Fe2AuNi (P2/m) by PBE -> D_calc 11.46 g cm⁻³, mean nearest-neighbor separation 2.612 Å, lattice parameter along the a axis 4.442 Å, unit cell dimension b 2.750 Å, c 4.559 Å, interaxial angle β in the conventional cell 107.0 degrees
Hf3NbO8 (P4/mmm) by PBE -> D_calc 9.723 g cm⁻³, mean nearest-neighbor separation 2.186 Å, lattice parameter along the a axis 3.580 Å, c 10.08 Å, average Nb-site bond length (8 nearest neighbors) 2.175 Å
In2SeS (P-6m2) by PBE+D3(BJ) (remark: doubtful) -> D_calc 5.066 g cm⁻³, c 16.48 Å
perovskite Sc3AlN by PBEsol -> D_calc 3.486 g cm⁻³, mean nearest-neighbor separation 2.369 Å, lattice parameter along the a axis 4.376 Å, average Al-site bond length (12 nearest neighbors) 3.094 Å; vs experiment: a = 4.4 Å (cubic)
Ta2Nb3As5 (C2/m) by r²SCAN -> D_calc 8.878 g cm⁻³, mean nearest-neighbor separation 2.604 Å, lattice parameter along the a axis 12.65 Å, unit cell dimension b 3.417 Å, c 9.403 Å, interaxial angle β in the conventional cell 110.8 degrees
Na2RuO3 (C2/m) by PBE -> D_calc 4.670 g cm⁻³, mean nearest-neighbor separation 2.127 Å, lattice parameter along the a axis 5.472 Å, unit cell dimension b 9.479 Å, c 5.666 Å, interaxial angle β in the conventional cell 109.3 degrees
Sn2CGe (Cm) by PBE -> D_calc 5.960 g cm⁻³, mean nearest-neighbor separation 2.341 Å, lattice parameter along the a axis 13.11 Å, unit cell dimension b 3.958 Å, c 7.021 Å, interaxial angle β in the conventional cell 99.78 degrees
YMg2 Laves phase by r²SCAN -> D_calc 2.930 g cm⁻³, mean nearest-neighbor separation 3.158 Å, lattice parameter along the a axis 6.044 Å, c 9.854 Å, average Mg-site bond length (6 nearest neighbors) 3.033 Å; vs experiment: a = 6.037 Å (MgZn2 type)
kesterite Cu2ZnSnO4 by PBEsol -> D_calc 6.105 g cm⁻³, mean nearest-neighbor separation 2.001 Å, lattice parameter along the a axis 4.698 Å, c 9.249 Å, average O-site bond length (4 nearest neighbors) 2.024 Å
AlGa3P4 (P-43m) by PBEsol -> D_calc 3.702 g cm⁻³, mean nearest-neighbor separation 2.358 Å, lattice parameter along the a axis 5.446 Å, average P-site bond length (4 nearest neighbors) 2.358 Å
Cu2Cd3Sn3O8 (P4mm) by PBE+D3(BJ) -> D_calc 6.960 g cm⁻³, mean nearest-neighbor separation 2.141 Å, lattice parameter along the a axis 3.856 Å, c 15.22 Å, average Cu-site bond length (4 nearest neighbors) 1.959 Å
CdHgZnSe3 (C222) by PBEsol -> D_calc 6.448 g cm⁻³, mean nearest-neighbor separation 2.551 Å, lattice parameter along the a axis 5.926 Å, unit cell dimension b 18.05 Å, c 5.924 Å
LiBS2 (I-42d) by PBE -> D_calc 2.281 g cm⁻³, mean nearest-neighbor separation 2.064 Å, lattice parameter along the a axis 5.370 Å, c 8.266 Å, average Li-site bond length (4 nearest neighbors) 2.422 Å
InF3 (Pm-3m) by PBEsol -> D_calc 4.005 g cm⁻³, mean nearest-neighbor separation 2.073 Å, lattice parameter along the a axis 4.145 Å, average In-site bond length (6 nearest neighbors) 2.073 Å; vs experiment: InF3 (hexagonal, R-3c): density = 4.39 g/cm³ (298 K)
PbSnCS (R3m) by rev-vdW-DF2 -> D_calc 6.321 g cm⁻³, mean nearest-neighbor separation 2.413 Å, lattice parameter along the a axis 3.671 Å, c 24.98 Å, average S-site bond length (3 nearest neighbors) 2.681 Å
MgHg4S5 (R3m) by PBE -> D_calc 6.256 g cm⁻³, mean nearest-neighbor separation 2.558 Å, lattice parameter along the a axis 4.203 Å, c 51.36 Å, average Hg-site bond length (4 nearest neighbors) 2.590 Å
Fe5W3 (Im-3m) by PBE (remark: doubtful) -> D_calc 13.14 g cm⁻³
Ba2ZrHfO6 (P4/mmm), started as P4mm by PBE -> D_calc 7.082 g cm⁻³, mean nearest-neighbor separation 2.278 Å, lattice parameter along the a axis 5.966 Å, c 4.218 Å, shortest Zr–X distance (X any atom) 2.109 Å
Al3N2As (P3m1) by PBE -> D_calc 3.662 g cm⁻³, mean nearest-neighbor separation 1.998 Å, lattice parameter along the a axis 3.311 Å, c 8.779 Å, Al-site bond distance averaged over the first neighbor shell 1.967 Å
Pd2Au3In2Si3 (P2/m) by PBEsol -> D_calc 10.58 g cm⁻³, mean nearest-neighbor separation 2.573 Å, lattice parameter along the a axis 6.323 Å, unit cell dimension b 2.842 Å, c 9.950 Å, interaxial angle β in the conventional cell 101.2 degrees
S (Pm-3m) by PBEsol -> D_calc 3.253 g cm⁻³, mean nearest-neighbor separation 2.539 Å, lattice parameter along the a axis 2.539 Å, average S-site bond length (6 nearest neighbors) 2.539 Å; vs experiment: S (rhombic α, Fddd): density = 2.07 g/cm³ (293 K)
Zn3SnSSe2Te (Pmm2) by PBEsol -> D_calc 6.324 g cm⁻³, mean nearest-neighbor separation 2.641 Å, lattice parameter along the a axis 3.858 Å, unit cell dimension b 5.536 Å, c 7.774 Å, average Zn-site bond length (6 nearest neighbors) 2.725 Å
ZrV2N3 (I4/mmm) by PBEsol -> D_calc 6.614 g cm⁻³, mean nearest-neighbor separation 2.008 Å, lattice parameter along the a axis 3.030 Å, c 12.86 Å, average V-site bond length (6 nearest neighbors) 2.138 Å
Ba2AgAuSb2 (P-6m2) by LDA -> D_calc 7.782 g cm⁻³, mean nearest-neighbor separation 3.001 Å, lattice parameter along the a axis 4.727 Å, c 9.075 Å, average Sb-site bond length (3 nearest neighbors) 2.729 Å
ε-Fe3N by PBEsol (remark: doubtful) -> D_calc 7.795 g cm⁻³; vs experiment: density = 7.353 g/cm³ (X-ray density)
Ta6AlSb (Pm-3) by PBE -> D_calc 14.13 g cm⁻³, mean nearest-neighbor separation 2.683 Å, lattice parameter along the a axis 5.255 Å, average Ta-site bond length (14 nearest neighbors) 3.054 Å
BaSrZr2O6 (P4/mmm) by PBEsol -> D_calc 5.798 g cm⁻³, mean nearest-neighbor separation 2.244 Å, lattice parameter along the a axis 4.162 Å, c 8.323 Å, average Zr-site bond length (6 nearest neighbors) 2.081 Å
TiSnS4 (P-6m2) by r2SCAN+D3(BJ) -> D_calc 3.884 g cm⁻³, mean nearest-neighbor separation 2.524 Å, lattice parameter along the a axis 3.464 Å, c 12.13 Å, average Ti-site bond length (6 nearest neighbors) 2.479 Å
Zr2TiSnS8 (C2/m), C2/m order with 33% unlike pairs by PBE -> D_calc 3.615 g cm⁻³, mean nearest-neighbor separation 2.505 Å, lattice parameter along the a axis 12.87 Å, unit cell dimension b 7.402 Å, c 12.50 Å, interaxial angle β in the conventional cell 110.8 degrees
In4P3N (P-43m), +1.6% biaxial strain in the (001) plane by PBE -> D_calc 4.930 g cm⁻³, mean nearest-neighbor separation 2.392 Å, min. In–1NN distance 2.286 Å, longest In bond length in the first coordination shell 2.572 Å, lattice strain perpendicular to the (001) planes -1.793 %
MgSiSb2 (R3m) by PBE+D3(BJ) -> D_calc 4.043 g cm⁻³, mean nearest-neighbor separation 2.612 Å, lattice parameter along the a axis 4.378 Å, c 21.96 Å, average Mg-site bond length (3 nearest neighbors) 2.690 Å
Ni2Si (P-62m) by PBEsol -> D_calc 7.554 g cm⁻³, mean nearest-neighbor separation 2.324 Å, lattice parameter along the a axis 6.405 Å, c 2.700 Å, Ni-site bond distance averaged over the first neighbor shell 2.440 Å; vs experiment: Ni2Si (orthorhombic, Pnma): density = 7.4 g/cm³ (298 K)